First-principles data

a free-standing (100) film of 6 cation layers cut from rutile (P42/mnm) TiO2, 2×2 cell, with 1 H2O taken up on each face per 54 Å² cell
functional: r2SCAN+rVV10
remark: not checked against measurements; these methods wrongly put other TiO2 phases below rutile
E − E(bulk P42/mnm rutile + free H₂O) at 0 K: 217.7 meV per cation